DFT results

1. Y2Co3GaO8 (P-1): DFT (r2SCAN) shear modulus G 61 GPa, tensile modulus 163 GPa
2. NbRuGe (Pnma): DFT (r2SCAN) shear modulus G 82 GPa, tensile modulus 218 GPa
3. TiV(PO4)3 (R-3): r2SCAN+U+rVV10 shear modulus G 44 GPa, tensile modulus 107 GPa
4. NiV2O6 (C2/c): r2SCAN+U+rVV10 shear modulus G 37 GPa, tensile modulus 90 GPa
5. SmRu2Si2 (I4/mmm): DFT (r2SCAN) shear modulus G 88 GPa, tensile modulus 221 GPa
6. Ta18Ru7 (I4/mmm): DFT (r2SCAN) shear modulus G 97 GPa, tensile modulus 256 GPa
7. K2NiF4-type Sr2MoO4: DFT (r2SCAN) shear modulus G 76 GPa, tensile modulus 193 GPa
8. Os3Te2Se6 (R-3): DFT (r2SCAN) shear modulus G 67 GPa, tensile modulus 161 GPa
9. Co2GeAs (Pmn21): DFT (r2SCAN) shear modulus G 104 GPa, tensile modulus 261 GPa
10. Ti2Si2AsTe (P4mm): DFT (r2SCAN) shear modulus G 75 GPa, tensile modulus 182 GPa
11. Be5Ge2Si3N10 (Pna21): DFT (r2SCAN) shear modulus G 174 GPa, tensile modulus 415 GPa
12. Mo3NiGe4 (R3): DFT (PBEsol) shear modulus G 88 GPa, tensile modulus 230 GPa
13. NaIr5Zn2Al2As (P4/nmm): DFT (r2SCAN) shear modulus G 62 GPa, tensile modulus 158 GPa
14. AgNb2O6 (I222): DFT (r2SCAN) shear modulus G 73 GPa, tensile modulus 189 GPa
15. CaPt3Al2 (P6/mmm): DFT (r2SCAN) shear modulus G 81 GPa, tensile modulus 206 GPa
16. CsBa2Ta2O6(BO3) (P-421m): DFT (r2SCAN) shear modulus G 43 GPa, tensile modulus 110 GPa
17. LiZnSnSbO6 (Pnn2): r2SCAN+rVV10 shear modulus G 68 GPa, tensile modulus 177 GPa
18. BaSrI4 (P212121): r2SCAN+rVV10 shear modulus G 8 GPa, tensile modulus 21 GPa
19. Hg8AlSbSi2Te16 (P-4): r2SCAN+rVV10 shear modulus G 16 GPa, tensile modulus 40 GPa
20. CaAuSb (P63mc): DFT (r2SCAN) shear modulus G 29 GPa, tensile modulus 73 GPa
21. Ba2CeCdO5 (Ima2): DFT (r2SCAN) shear modulus G 33 GPa, tensile modulus 89 GPa
22. CsTi6Ru8Os8Al8As2 (P4/mmm): DFT (r2SCAN) shear modulus G 74 GPa, tensile modulus 184 GPa
23. ZrTaSi2AsS (P4/nmm): DFT (r2SCAN) shear modulus G 102 GPa, tensile modulus 247 GPa
24. Zr2ZnN (C2/m): DFT (LDA) shear modulus G 72 GPa, tensile modulus 183 GPa